Simulation summary

At the HSE level, intermetallic IrAl₅ in Pmmm shows a volume of 15.0 Å³ per atom.
At the r²SCAN level, intermetallic SrHg₃Ga in I4mm shows a lowest optical phonon at the zone centre (negative if imaginary) of 23.06 cm⁻¹.
According to MACE-MPA-0 (machine-learned potential), intermetallic AgNi₅ in Pmmm has a bulk modulus of 170 GPa.
At the PET-OMAD-S (machine-learned potential) level, Ba3Zn3SbAs2H3 in R3 shows a volume of 20.9 Å³ per atom.
At the r²SCAN level, pyrite-type RuS₂ (at p = 9 GPa) (remark: without LO-TO splitting) shows a highest zone-center phonon frequency of 459 cm⁻¹.
According to GGA-PBEsol, rubidium calcium zinc fluoride (Rb₂CaZnF₆) in Fm-3m (remark: doubtful) has a hole mass (harmonic mean over directions) of 1.967 m_e.
According to r²SCAN+SOC, ordered Pd₂Si₀.₂₅Ge₀.₇₅ in I4mm has a density of states within about 0.4 eV of the Fermi level of 0.194 states/eV per atom and an energy of mixing from Pd2Si and Pd2Ge in the P4/nmm structure of 1.948 meV/atom.
At the rVV10 level, copper aluminum telluride (CuAlTe₂) in Pm (at p = 2 GPa) shows a lowest optical phonon at the zone centre (negative if imaginary) of 32.93 cm⁻¹.
At the r²SCAN level, FeTe in P63/mmc shows a net magnetic moment of 1.41 μB per atom.
According to r²SCAN, Ga₂Se₂Te in Immm (fixed Sc₂Se₂Te cell) has a density of states within about 0.2 eV of the Fermi level of 0.561 states/eV per atom.
According to HSE, silver zinc tin sulfide (Ag₂ZnSnS₄) in I-42m (+1% (110) biaxial strain) has a calculated smallest direct gap of 1.367 eV, an energy relative to the unstrained cell of 1.482 meV/atom and a mean in-plane stress, positive in tension of 1.023 GPa.
At the HSE level, potassium iridium fluoride (KIrF₆) in R-3m (remark: doubtful) shows a mean electron effective mass of 6.31 electron masses.
According to r²SCAN+SOC, intermetallic BaSrPdZn in R3m has a volume of 35.6 Å³ per atom.
At the HSE level, Mg4Cu3In in P4/mmm shows a volume of 17.4 Å³ per atom.
At the r²SCAN+D4 level, Ga₄BAs₄Sb in R3m shows a volume of 21.9 Å³ per atom.
According to r²SCAN, intermetallic LaIrIn₃ in I4mm (remark: doubtful: it relaxed to a cell whose proportions differ from the given one's by over 8%) has a formation energy of -0.52 eV per atom.
According to LDA, SrCaGe2TeS3 in Pm has a calculated smallest direct gap of 1.058 eV.
According to HSE, titanium niobium molybdenum oxide (TiNbMo₂O₆) in R3 (remark: doubtful) has a calculated band gap of 0.45 eV.
At the HSE level, Ga4SiGe3O14 in R-3m (on the lattice of In4SiGe3O14) shows a calculated band gap of 1.84 eV.
According to SevenNet-l3i5 (machine-learned potential), zirconium tin oxide (ZrSn₂O₆) in P-31m (remark: without LO-TO splitting) has a highest zone-center phonon frequency of 684 cm⁻¹.
At the PET-OMat-S (machine-learned potential) level, K₂Al₂P₂S in C2/m shows a bulk modulus of 32 GPa.
According to AM05, Ga3GeCN3 in Pm has a calculated smallest direct gap of 2.108 eV.
According to PET-OMat-S (machine-learned potential), Zr5Al in Cmmm (remark: without LO-TO splitting) has a highest zone-center phonon frequency of 237 cm⁻¹.
According to MS-PBEl, mercury telluride (HgTe) in Pmmn has a calculated band gap of 0.00 eV. In the lab, HgTe (phase not stated) shows a band gap of 0.0 eV (zero-gap material).
At the PET-OMat-S (machine-learned potential) level, In3GaAsSb3 in Pm (on the lattice of In3GaPSb3) (remark: without LO-TO splitting) shows a highest zone-center phonon frequency of 205 cm⁻¹.
According to LDA, KNa₂POS₃ in Cm (+4.5% (001) biaxial strain, out-of-plane dimension fixed) has a calculated smallest direct gap of 3.085 eV.
According to DD-RSH-CAM+SOC, ordered GaSe₀.₅S₀.₅ in R3m has a calculated band gap of 2.27 eV.
According to r²SCAN50, Pb2O3 in P21/c (at 8 GPa) has a calculated smallest direct gap of 4.660 eV.
According to r²SCAN, SrPdH6 in R-3m (-0.75% uniaxial strain along [0001]) (remark: without LO-TO splitting) has a highest zone-center phonon frequency of 2036 cm⁻¹.
According to GGA-PBEsol, Sn5Si2C in P3m1 (at 2 GPa) has a volume of 25.0 Å³ per atom.
According to rMS-RPBEl, intermetallic NbZn₂Al in P4/mmm has a density of states within about 0.2 eV of the Fermi level of 0.234 states/eV per atom and a mean Fermi velocity of 6.754 10⁵ m/s.
According to r²SCAN, intermetallic Zr₄PdPt in P4/mmm has a density of states within about 0.2 eV of the Fermi level of 0.561 states/eV per atom.